DFT results

At the DFT (PBEsol) level, rhombohedral C5Hf2Ti6 (space group R-3m) shows a heat of formation of -0.81 eV/atom.
At the HSE06@PBE level, the (010) surface of Ga3AlP2As2 (space group Cm) (9.8 Å film) shows a theoretical E_g^dir of 1.983 eV.
According to DFT (PBEsol), a Ga_Al center in CsCl-type AlNi (12.5% Ga substitution) has an electronic DOS in a window of about ±0.4 eV centered on the Fermi energy of 0.452 states/eV per atom.
According to DFT (PBEsol), rhombohedral Al3CdGaMgO8 (space group R3m) (remark: doubtful) has a m_h* (harmonic average over directions) of 1.227 mₑ.
According to DFT (PBEsol), the tetragonal AgF6Li2(100) surface (space group P42/mnm) (film 4.7 angstroms in thickness) has an E_surf of 0.41 J/m².
According to DFT (PBE), the (11-20) surface of In2PAs (space group R-3m) (7.8 Å film) has a WF of 4.71 eV.
At the DFT (r2SCAN) level, a Si_As center in cubic Ag3AsS4 (space group P-43m) (1/4 substitution) shows an energy of substitution of -2.02 eV.
At the DFT (PBEsol) level, face-centered cubic Cu shows an electronic DOS in a window of about ±0.4 eV centered on the Fermi energy of 0.319 states/eV per atom.
At the PBE+D3(BJ) level, a P_Se center (site 2 of 4) in hexagonal HfSe8TaW2 (space group P-6m2) (12.5% P substitution) shows an a-axis lattice constant of 3.343 Å, a c lattice constant of 25.55 Å, an average bond length at the dopant site (3 nearest neighbors) of 2.647 Å and a change in cell volume per atom of -2.819 %.
At the MACE-MPA-0 (machine-learned potential) level, trigonal N2SiZn (space group P3m1) shows an average volume per atom of 10.9 Å³/atom.
According to DFT (r2SCAN), a Va_Ta^0 center (12-fold site) in tetragonal B2Ta3 (space group P4/mbm) (30 atoms per supercell) has an electronic DOS in a window of about ±0.4 eV centered on the Fermi energy of 0.315 states/eV per atom.
At the PET-OMAD-S (machine-learned potential) level, trigonal Ca2ClSb (space group P3m1) (remark: without LO-TO splitting) shows a top zone-centre optical mode of 238 1/cm.